Computed values

orthorhombic NiMnO2(OH) [Cmc2_1, #36] by r²SCAN -> shear modulus μ 69 GPa, modulus of elasticity in tension 180 GPa